First-principles data

Compound & Space group & Case & Functional & Remark & Result \\
\hline
a 5-atom Cu cluster on TiN(111), with a full layer of F in the places of the next N & - & lowest heaped or upright form & r2SCAN+rVV10 & an idealized termination & shortest Cu-Cu internuclear distance in the cluster 2.30 Å; nearest-neighbor distance to a surface F atom 2.06 Å; total Bader charge of the cluster 0.58 e; net spin magnetisation of the cluster by Hirshfeld partitioning 0.3 μB; E_adh, frozen free-cluster reference (positive = bound) 1.08 eV \\
interstitial H near the interface of HfO2/SiO2 on Si0.5Ge0.5(001) strained to Si & - & 6.7 Å into the Si0.5Ge0.5 from interface 1, the upper (001) face of Si0.5Ge0.5 against SiO2, bonded to 1 Ge + 1 Si at charge +1, bonded to 1 Si at charge -1 & TASK & one site in one model; one charge is only metastable; the same calculation in HSE06 missed its lab check & 0/-1 trap level above the Si0.5Ge0.5 valence band edge -0.06 eV \\
conversion of adsorbed Mo(NH3)(OH) to adsorbed Mo(H2O)(NH2) on Mo/N-terminated β-Mo2N(001) & - & - & harmonic transition-state theory on rev-vdW-DF2 & this method missed its lab check on barriers; only an estimate, as no saddle converged; further bonds break past the saddle & decadic logarithm of the forward rate coefficient in s⁻¹ at 200 °C 2.4; decadic logarithm of the forward rate coefficient in s⁻¹ at 300 °C 4.4; decadic logarithm of the forward rate coefficient in s⁻¹ at 400 °C 5.7; log10(k_−1/s⁻¹), reverse step, T = 300 °C 7.1 \\
one P atom filling a single Sc vacancy 4.9 Å beneath the Al/Sc-terminated (111) facet of Al3Sc & - & structural relaxation displaces phosphorus from the site & r2SCAN+rVV10 on rescaled rev-vdW-DF2 geometries & the same calculation in rev-vdW-DF2 missed its lab check on pure metals & substitution energy of P for Sc (P referenced to gas-phase PH3 minus 3/2 H2, Sc to solid Sc) 2.90 eV \\
hydroxylated monoclinic HfO2(-111) surface (2.3 terminal OH/nm², 2.3 bridging OH/nm²) & - & F atom (bonded to Xe, and to Hf of the surface) of intact adsorbed XeF2, coverage 0.76 × 10¹⁴ cm⁻² & r2SCAN ΔSCF on r2SCAN+rVV10 geometries & its lab check passed, but had no case like this; at best metastable, as a reacted form is lower; less sure, as electrons probably drifted into a level that the hole pulls down & EB(F 1s) (adsorbate-free surface E_vac = 0, calibrated to one experimental line) 690.58 eV \\
hafnium & P63/mmc & oxygen in an interstitial position, energetically favored site, oxygen surrounded by 6 Hf, supplied by H2O decomposition giving off H2 & DFT-r2SCAN & this method missed its lab check on heats of solution & solution energy E_sol excluding zero-point energy -3.51 eV; E_sol (with ZPE) -3.74 eV \\
amorphous Si3N4, surface groups: 4.3 NH2/nm² + 4.3 NH/nm² & - & reaction N-[C4H8O]* + Mo(NtBu)2(NMe2)2 → N-Mo(NtBu)2(NMe2)* + [C4H8O]NMe2* (Mo(NtBu)2(NMe2)2 = bis(tert-butylimido)bis(dimethylamido)molybdenum) at a full inhibitor layer of butanal (bound by butanal → C4H8O*; 0.9 per nm²), at a gas pressure of 10 Pa, in a 1.16 nm² simulation cell & transition-state theory on ωB97M-V//r2SCAN+rVV10 & not checked against measurements; crowded by its periodic images; from a constrained structure, not a true saddle; its edge-sharing tetrahedra may be unusually reactive; one patch of a glass that a learned potential made; the slab has a lower form; with estimated vibrations & common logarithm of the forward reaction rate coefficient (per second, from the adsorbed state) at 250 °C -41.5 \\
stack of MoS2, WS2 and WS2 (bottom to top) in AbA BcB CaC stacking & - & bottom-up stacking notation, uppercase anions, strained into a commensurate 1×1 cell & r2SCAN+rVV10 & not checked against measurements & interlayer distance between the facing atomic planes of layers 1 and 2 from the bottom 3.119 Å; interlayer distance between the facing atomic planes of layers 2 and 3 from the bottom 3.131 Å \\
interstitial C in a stack of monoclinic HfO2(001) between Ti3AlC(001) electrodes & - & in the electrode's outer plane at interface 1, 7.5×10¹³ per cm² & DFT-PBEsol & one site in one model & Bader charge on C -2.42 e \\
4H-SiC & P63mc & interstitial Rh, in its lowest form at each charge & DFT-HSE06 & the spin is unsure; not checked against measurements & charge-state transition level (+1/0) referenced to the VBM 1.29 eV; pressure coefficient of the (+1/0) transition level relative to the valence band maximum 20 meV/GPa; linear pressure coefficient of E_CBM − ε(+1/0) -18 meV/GPa \\
amorphous multicomponent oxide with In, Ga and Zn cations in a mole ratio of 10:1:1 & - & O atom (bonded to 4 In; 3.68 Å from the defect) at an O vacancy holding one H (charge +1; as H on metal; the missing O was bonded to 4 In; nearest metals In at 2.2 Å, In at 2.2 Å, In at 2.3 Å, In at 2.3 Å and In at 3.4 Å) & HSE06 on r2SCAN geometries & such values missed their lab check; a learned potential made the glass & C_Q (e²qQ/h) of ¹⁷O 2.85 MHz \\
amorphous Ga2O3 & - & Ga atom (bonded to 4 O; to 5 O without the defect; 3.69 Å from the defect) at an O vacancy (charge +2; the missing O was bonded to 3 Ga; nearest metals Ga at 2.4 Å, Ga at 2.4 Å, Ga at 3.0 Å, Ga at 3.2 Å and Ga at 3.5 Å) & LAK on r2SCAN geometries & such values missed their lab check; a learned potential made the glass; includes a lasting rearrangement of the glass & gallium-71 quadrupolar coupling C_Q -20.9 MHz \\